Computed values

TiBr + Cl⁺ + 2e⁻ channel in the electron ionization of gas-phase TiClBr by r2SCAN-D4//ωB97X-D3(BJ) (remark: not checked against measurements) -> thermochemical threshold at 0 K 18.01 eV
InGaZnO4 in P2/m, Sn on In's site next to a vacancy of In, with its cations ordered, in its lowest form at each charge by hybrid DFT (HSE06) (remark: not checked against measurements) -> lowest principal value of the defect elastic dipole, q = -2, Fermi energy at the valence-band maximum (expansion positive) -3.5 eV, intermediate principal value of the force dipole tensor (elastic dipole, positive for dilation of the crystal) in the -2 charge state, EF at the valence band top -1.1 eV, largest eigenvalue of the defect force-dipole tensor at charge -2, with the Fermi level at the valence band edge (positive when the defect expands the lattice) 0.0 eV
amorphous In-Ga-Zn oxide (In:Ga:Zn = 4:2:3), O atom (bonded to 4 Zn; 3.80 Å from the defect) at interstitial H (charge +1; as a hydroxyl; nearest metals Zn at 2.4 Å, Zn at 2.5 Å, Zn at 2.6 Å, In at 2.8 Å and In at 3.6 Å) by DFT (r2SCAN) (remark: such values missed their lab check; a learned potential made the glass; includes a lasting rearrangement of the glass) -> nuclear quadrupole coupling constant C_Q of ¹⁷O 2.05 MHz, asymmetry parameter η of the electric field gradient tensor 0.79
pristine TiN(100), HfCl4 adsorbed, 1.16 nm² surface unit cell, gas-phase pressure of 10 Pa by transition-state theory on rev-vdW-DF2//r2SCAN+rVV10 (remark: not checked against measurements) -> log10 of the equilibrium site occupancy (fraction of sites) by the intact molecule at 250 °C, neglecting reactions 0.0
MoF4* → MoF3* + F* on Mo(321) by harmonic transition-state theory on optB88-vdW//rev-vdW-DF2 (remark: the same calculation in rev-vdW-DF2 missed its lab check on barriers) -> log10 kf(200 °C) in s⁻¹ 11.6, log10 kf(300 °C) in s⁻¹ 11.9, log10 kf(400 °C) in s⁻¹ 12.0, log10 kb (s⁻¹ per site, unit coverages) at 300 °C 5.6
gaseous InMe2(NMe3)⁺, singlet, cation of: dimethyl(trimethylamine)indium by ωB97X-D3(BJ) -> In–C distance (center to ligand) 2.101 Å, In-N internuclear distance 2.292 Å, C–In–C interatomic angle 153 degrees, C–In–N angle 103 degrees
bare Si(001)-2×1, band of the bend of SiH bonded to three Si (2 modes per cell) at the reacting site after the step H2O(g) → OH* + H* (at the two atoms of one dimer (bare Si and bare Si)), 2.4 nm² surface cell by r2SCAN+rVV10 (remark: not checked against measurements; this method's intensities are noisy on Si and Ge, and weak ones by twofold or more; the product may have lower forms) -> out-of-plane IR intensity per cell 0.5 km/mol
clean (110) facet of W, reaction [C4H10O3P]H* + Ru(EtCp)2 → [C4H10O3P]Ru(EtCp)* + EtCpH (Ru(EtCp)2 = bis(ethylcyclopentadienyl)ruthenium) at a full inhibitor layer of butylphosphonic acid (bound by BuPO3H2 → PC4H10O3* + ½ H2; 5.4 per nm²), less one molecule per cell,, 1.48 nm² surface unit cell, gas-phase pressure of 10 Pa by transition-state theory on rev-vdW-DF2//r2SCAN+rVV10 (remark: not checked against measurements; from a constrained structure, not a true saddle; the final products' energy is unknown; the reference layer relaxed to a lower form; with estimated vibrations) -> common logarithm of the net per-site reaction rate in s⁻¹ at 150 °C, competition from other reactions ignored -63.3, common logarithm of the net per-site reaction rate in s⁻¹ at 250 °C, competition from other reactions ignored -51.6, common logarithm of the net per-site reaction rate in s⁻¹ at 350 °C, competition from other reactions ignored -43.6
h-BN in P63/mmc, interstitial K, with the pure elements as reservoirs by rev-vdW-DF2 with HSE06 band edges (remark: a lower state may be missing; not converged with the cell's size; not checked against measurements) -> formation energy (EF = Eg/2) 1.78 eV, equilibrium charge state for a mid-gap Fermi level 1 e
gas-phase dissociation Mn(allyl)2 → Mn(allyl) + allyl by B2GP-PLYP-D3(BJ)//ωB97X-D3(BJ) (remark: not checked against measurements; a ground state's spin is unsure; spin-contaminated) -> bond dissociation energy (BDE) at 0 K 2.19 eV
InIrLi2 in #216 by DFT (r2SCAN) (remark: not checked against measurements) -> Li-s fraction of the projected DOS at the Fermi energy 7 %, Li-p fraction of the projected DOS at the Fermi energy 3 %, Ir-s fraction of the projected DOS at the Fermi energy 7 %, Ir-p fraction of the projected DOS at the Fermi energy 2 %, Ir d contribution to the projected density of states at the Fermi level 39 %, In-s fraction of the projected DOS at the Fermi energy 5 %
non-crystalline Ga2O3, Ga atom (with a share of the trapped electrons; neighbours O at 1.87, 1.89 and 1.96 Å; nearest metal Ga at 2.38 Å; 2.82 Å from the defect) at interstitial H (charge -1; as a hydroxyl; nearest metals Ga at 2.4 Å, Ga at 2.4 Å, Ga at 2.8 Å, Ga at 3.0 Å and Ga at 3.3 Å) by DFT (r2SCAN) (remark: a learned potential made the glass; metals trap two of the electrons, and in HSE06 such forms are almost never as stable as charge +1; includes a lasting rearrangement of the glass) -> change in atomic-sphere s occupancy Δns (same atom, with the defect minus without) 0.13
surface step CH3C(O)O* + O* → CH2C(O)O* + OH* on the (10-11) face of ruthenium by optB88-vdW//rev-vdW-DF2 (remark: not checked against measurements) -> ΔE_rxn (species adsorbed separately) 0.56 eV
interstitial O atom in the vicinity of the a-SiO2/a-InGaZnO4 interface, 1.7 Å into the amorphous InGaZnO4 from interface 2, bonded to 1 O at charge +2, bonded to 1 Ga + 1 In + 1 Zn at charge -2 by hybrid DFT (HSE06) (remark: one site in one model) -> net spin magnetic moment in charge state -2 0.00 μ_B, distance from the O atom to its nearest bonded neighbor, Zn, in the -2 charge state 1.883 Å, IAO charge of the O atom, charge state -2 -1.02 e
Os in #194, free-standing (11-20) nanofilm (thickness 1.78 nm), 13 ML thick by RPBE on rescaled r2SCAN geometries (remark: the relaxation wasn't fully converged; functionals differ widely on its moments) -> maximum atomic magnetic moment 0.18 μ_B, minimum local magnetic moment (negative if antiparallel to the largest) 0.00 μ_B, net magnetic moment per 26-atom cell (sum of atomic moments) 0.84 μ_B
H2S on the bare GaAs(110) surface, molecular adsorbate, areal density 0.74 nm⁻² by r2SCAN+rVV10 -> energy cost of deforming the surface to its adsorbed geometry 0.15 eV, ΔE_def of the adsorbate 0.02 eV, interaction energy between the deformed adsorbate and the deformed surface -1.03 eV, change in nonlocal dispersion energy on adsorption -0.17 eV, ΔZPE_ads 0.06 eV, highest harmonic ν̃ of the adsorbate 2353 cm⁻¹
tetragonal perovskite TiBaO3, chlorine on the oxygen site (Cl_{O}), site 1b, first coordination shell 2 × Ti, average site–Ti distance 2.05 Å by DFT (r2SCAN) (remark: the perfect host is probably unstable at 0 K) -> Q_Bader(Cl), q = +1 -0.73 e
gas-phase ion-pair formation e⁻ + AlF3(NCMe) → AlF3⁻ + MeCN⁺ + e⁻, NCMe: acetonitrile by CCSD(T)//ωB97X-D3(BJ) (remark: not checked against measurements) -> thermochemical threshold at 0 K 12.55 eV
sinoite (Si2N2O), vacant silicon site (Va_{Si}), total magnetic moment 1 μB for q = -3 and 0 μB for q = -4 by HISS (remark: an unsure charge correction; this method missed its lab check) -> ε(4-/3-) − Ev 5.03 eV, Ec − ε(4-/3-) 2.40 eV
H_O (one H on an O site) in amorphous In-Ga-Zn oxide with In:Ga:Zn = 1:2:1, q = 0, d(H–Ga) = 1.60, 2.20 Å, d(H–In) = 2.23 Å, nearest H···O = 2.65 Å by DFT (r2SCAN) (remark: a learned potential made the glass) -> H Bader charge -0.42 e
polar Pca2₁ HfO2 containing Sr on 6.25% of cation sites together with compensating O-site vacancies on 3.12% of O sites, zero external stress, one Hf30Sr2O62 SQS supercell, one domain, index 1 for the long axis and 3 for the polar axis, pointing along P relative to fluorite by hybrid DFT (HSE06) (remark: not checked against measurements) -> stiffness coefficient C11 338 GPa, stiffness coefficient C22 365 GPa, stiffness coefficient C33 373 GPa, stiffness coefficient C23 118 GPa, stiffness coefficient C13 101 GPa, stiffness coefficient C12 128 GPa
NiTaB in #63, r2SCAN cell and atomic positions, with b > a > c by LAK + Boltzmann transport with a constant mean free path (remark: the same calculation in r2SCAN missed its lab check; so anisotropic that a polycrystal's value can lie far from the mean) -> apparent carrier density 1/(e·abs(⟨RH⟩)) at 295 K 3.19 ×10²² cm⁻³, Hall mobility at 295 K normalized to a 1 nm mean free path 1.15 cm²/Vs
NH2/NH-terminated amorphous Si3N4 (4.3 NH2/nm², 4.3 NH/nm²), MoO2Cl2 adsorbed on a full inhibitor layer of benzoic acid (bound by PhCOOH + NH2* → C7H5O2* + NH3; 4.3 per nm²), less one molecule per cell,, surface cell area 1.16 nm² by transition-state theory on rev-vdW-DF2//r2SCAN+rVV10 (remark: not checked against measurements; one patch of a glass that a learned potential made; the slab has a lower form; with estimated vibrations) -> 250 °C rate constant for desorption as the intact molecule, as log10(k/s⁻¹) 12.8
substitutional Cl on the O site in amorphous In-Zn-O (In:Zn = 1:2), mean over sites, EF = E_CBM, vs. ½Cl2 and ½O2 by HSE06 (relaxed in HSE06) (remark: a learned potential made the glass; not checked against measurements; some of its traps are shallow in r2SCAN, and may ionise in a larger cell) -> E_form, charge state -1 2.82 eV
an O dangling bond (backed by two Hf) near the interface of amorphous HfO2 on monolayer WS2, 1.2 Å into the amorphous HfO2 from interface 1 by HSE06+D3(BJ) (remark: one site in one model; this method missed its lab check) -> Fermi-contact term A_iso for O-17, atom of highest spin density, q = 0 -42.1 MHz
amorphous SiO2 surface with 4.1 OH groups per nm², band of the antisymmetric deformation of CH3 bonded to Si (4 modes per cell) at the reacting site after the step O-H* + O-SiMe2(NMe2)* → (O)2SiMe2* + HNMe2 (earlier: SiMe2(NMe2)2 binds at O-H and loses NMe2 as HNMe2), 1.5 nm² surface cell by r2SCAN+rVV10 (remark: not checked against measurements; one small patch, and a learned potential made the glass; the product may have lower forms) -> out-of-plane IR intensity per cell 4.4 km/mol
alpha-GeSe in #62, arsenic on the selenium site (As_{Se}), Δμi = 0 for all elements, relative to the elemental phases by hybrid DFT (HSE06) (remark: not checked against measurements) -> formation energy (EF = Eg/2) 0.94 eV, equilibrium charge state for a mid-gap Fermi level -1 e, formation energy E_f of the defect with charge 0 for a Fermi level at the top of the valence band 1.46 eV, formation energy E_f of the defect with charge -1 for a Fermi level at the top of the valence band 1.62 eV
periclase (MgO), sulfur on the oxygen site (S_{O}) by DFT (r2SCAN) -> unpaired electron number in the q = +1 state 1, unpaired electron number in the q = 0 state 0.0
3C-SiC, scandium on the carbon site (Sc_{C}), charge state +1, off-site Sc (interstitial–vacancy-like), free-carrier scattering neglected, defect concentration 1×10²⁰ cm⁻³ by PBEsol (partly with r2SCAN force constants) + T-matrix and Boltzmann transport (remark: the same calculation in r2SCAN missed its lab check on dopants that give free carriers; the defect's scattering is probably a little low; may not be converged in the phonon mesh; from a small supercell, whose images affect the defect strongly) -> lattice thermal conductivity κL at 300 K including only the force-constant perturbation of the defect 187 W m⁻¹ K⁻¹
uncovered (111) face of iridium, surface Ir atom (bonded to 9 Ir, and to O of the adsorbate; level with the adsorbate-free surface's top heavy atom; one of 2 alike) beside intact adsorbed W(CO)6, θ = 0.98 nm⁻² by r2SCAN+rVV10 (remark: at best metastable, as a reacted form is lower) -> shortest Ir–Ir bond 2.64 Å, longest Ir–Ir bond 2.80 Å, interatomic distance of the Ir-O bond (substrate to adsorbate) 2.22 Å
polar Pca2₁ orthorhombic HfO2, biaxial strain +3% in the (011) film plane, domain-wall-free switching along the path that swaps polar and spacer layers by DFT-LDA (remark: not checked against measurements) -> Psp (half the switching charge along c) 49.1 μC/cm²
gas-phase dissociation Si(NH2)(OMe)⁺ → Si(OMe) + NH2⁺ by ωB97M-V//ωB97X-D3(BJ) (remark: not checked against measurements) -> dissociation energy D_0 7.24 eV